First-principles data

CCSD(T) with a fixed core hole on r2SCAN+rVV10 geometries gives a C atom (bonded to 2 H and C; one of 2 alike) of gaseous ethylene (C2H4) (single molecule in vacuum) a C 1s XPS peak shift in binding energy, referenced to C with 4 bonded H neighbours in CH4 vapour of 0.00 eV.

PBEsol on HSE06 geometries predicts that Ir on Si's site in beta-Si3N4 [P63/m] (charge -1, spin 1, about Cs symmetry) (remark: the ground state is unsure) has a total spin population on the Ir atoms of 1.07 electrons, a total spin population on the N atoms of 0.75 electrons and a total spin population on the Si atoms of 0.17 electrons.

ωB97M-V//r2SCAN+rVV10 gives the reaction Sn* + 4 CF3COOH(g) → Sn vacancy holding 4 H + Sn(CF3COO)4(g) at a top Sn atom (originally bonded to 5 O) on clean (110) facet of rutile-structured SnO2 (1.29 nm² slab cell) (remark: r2SCAN+rVV10 missed its lab check on which materials etch; sensitive to the slab's thickness) an overall energy of reaction per atom etched of -1.73 eV.

rev-vdW-DF2//r2SCAN+rVV10 predicts that the etch step Br2(g) → Br (held as an anion, near the surface but with no covalent bond to it) + Br (on the site's own Ge and its neighbour Ge), with the surface's Ge-Ge (the named bond) parted (the first reaction of Br2 near the Ge-Ge chain bond of (*Ge)(*GeH)2GeBr) on Ge(110), with one H on each top Ge atom (1.36 nm² cell) (remark: r2SCAN+rVV10 missed its lab check on barriers; a lower path may exist; another bond may react more easily) has an intrinsic barrier from the adsorbed state of 0.67 eV, a ΔE_TS (relative to the separated reactants) of 0.27 eV, an energy barrier for the back reaction of 0.07 eV and an effective barrier, defined as the largest rise from any state to a later state of 0.67 eV.

RPBE on rescaled rev-vdW-DF2 geometries predicts that inward diffusion of F at the Si-terminated PtSi(011) surface (axes b < a < c, the most weakly bound atom of an adsorbed layer of 5.1 F atoms/nm² (4 per cell), with the others left on the surface, from its most stable site on the surface to that up to 2.37 Å deep) (remark: not checked against measurements; the saddle leads to a state with a displaced host atom) has an overall activation energy (no ZPE) of 4.63 eV.

PBE0-D3(BJ)//ωB97X-D3(BJ) predicts that the association complex formed by Nb(CH3)3F2 and Al(CH3)3 in the gas phase before they exchange ligands to yield Nb(CH3)4F and Al(CH3)2F (calculated as a singlet) (remark: not checked against measurements) has a ΔH(298 K) relative to separated reactants of -57.2 kJ/mol.

r2SCAN+rVV10 predicts that the band of the C-C stretch of CH3 bonded to C (mixed with the N-C stretch of CH3 bonded to N; N-C stretch of CH2 bonded to C and N; the higher in wavenumber of 2 such; one mode per cell) at the reacting site after the step O-H* + (O)2Hf(NEtMe)2* → (O)3Hf(NEtMe)* + HNEtMe (earlier: Hf(NEtMe)4 binds at O-H and loses NEtMe as HNEtMe, then the grafted group loses NEtMe as HNEtMe to another O-H) on amorphous SiO2 with 4.1 OH per nm² (1.5 nm² cell) (remark: not checked against measurements; one small patch, and a learned potential made the glass; the product may have lower forms) has a surface-normal component of the infrared intensity per cell of 54 km/mol.

DFT-PBEsol predicts that the band of the bend of OH bonded to two Hf (the higher in wavenumber of 2 such; 3 modes per cell) at the reacting site before the step O-H* + TaCl5 → O-TaCl4* + HCl on hydroxylated monoclinic HfO2(-111), with 2.3 terminal OH and 2.3 bridging OH per nm² (1.3 nm² cell) (remark: such values missed their lab check in r2SCAN+rVV10) has a harmonic vibrational frequency (intensity-weighted average) of 1136 cm⁻¹.

DD-PBE0 on HSE06 geometries predicts that the complex formed by calcium incorporated on the yttrium sublattice and hafnium incorporated on the yttrium sublattice in cubic Y2O3 (charge state -1, total spin 1/2, Y sites with CN = 6 (avg. Y–O 2.28 Å) and CN = 6 (avg. 2.28 Å), point group ≈ C1) has a total spin population on the Ca atoms of 0.00 electrons, a total spin population on the Hf atoms of 0.00 electrons, a total spin population on the O atoms of 0.39 electrons and a total spin population on the Y atoms of 0.60 electrons.

rev-vdW-DF2 gives an ordered monolayer of the amine C8H19N (R-NH2 → RNH2*, R = octyl) on bare wurtzite ZnO(10-10) (4.47 molecules per nm², 3 per cell) (remark: this kind of calculation missed its lab check; such tilts were far too large) an average tail tilt angle from the surface normal of 41.7 deg.

DFT-PBEsol gives Be/Hf co-substituted wurtzite GaN with cation-site fractions of 8.33% Be and 8.33% Hf (zero pressure, one Ga40Be4Hf4N48 SQS, single-domain state) (remark: not checked against measurements) a C11 of 319 GPa, a C12 of 127 GPa, a C13 of 104 GPa, a C33 of 332 GPa and a C44 of 83 GPa.

r2SCAN+rVV10 predicts that one Si atom on free-standing graphene with a four-atom hole (one C and its three neighbours) (remark: r2SCAN+rVV10 missed the one such barrier measured; bonds of the sheet break open) has an energy at the translocation transition state referenced to the gas-phase atom of -3.56 eV and an energy at the highest point of the path through the sheet, relative to an adatom on the pristine sheet of -2.99 eV.